Simulation summary

hydroxylated α-cristobalite SiO2(101) (single silanols, 4.9 OH/nm²), band of the C-H stretch of CH3 bonded to N (the lower in wavenumber of 2 such; one mode per cell) at the reacting site after the step La-O-H* + Hf(NMe2)4 → La-O-Hf(NMe2)3* + HNMe2 (earlier: LaCp3 binds at O-H and loses Cp as CpH, then H2O replaces the grafted group's Cp with OH, releasing CpH (twice)), simulation cell of 1.6 nm² | r²SCAN+rVV10 (remark: other bonds also changed, which the equation doesn't show; the product may have lower forms) | mean length of the stretching bonds 1.108 Å | Cartesian force constant between the bond's two atoms (along the bond) 25.8 eV/Å²
silicon (001) (clean, 2x1 reconstruction), band of the antisymmetric Si-Cl stretch of Cl bonded to Si (2 modes per cell) at the reacting site after the step SiHCl3(g) → SiCl3* + H* (at the two atoms of one dimer (bare Ge and bare Ge)), simulation cell of 2.4 nm² | rev-vdW-DF2 (remark: the product may have lower forms) | mean length of the stretching bonds 2.066 Å
(0001) face of beta-Si3N4 carrying 6.0 NH2 sites and 6.0 NH sites per nm², band of the antisymmetric N-H stretch of weakly hydrogen-bonded NH2 bonded to Si (2 modes per cell) at the reacting site after the step N-MoF5* + NH3 → N-MoF4(NH2)* + HF (earlier: MoF6 binds at N-H and loses F as HF; one surface proton had also moved), simulation cell of 1.5 nm² | rev-vdW-DF2 (remark: the product may have lower forms) | mean length of the stretching bonds 1.020 Å
bare Ru(0001), band of the antisymmetric Si-C stretch of CH3 bonded to Ru and Si (one mode per cell) at the reacting site before the step SiMe3* → SiMe2* + Me* (earlier: SiMe3(NMe2) dissociates at its bond to NMe2), 1.0 nm² cell | rev-vdW-DF2 | mean length of the stretching bonds 1.937 Å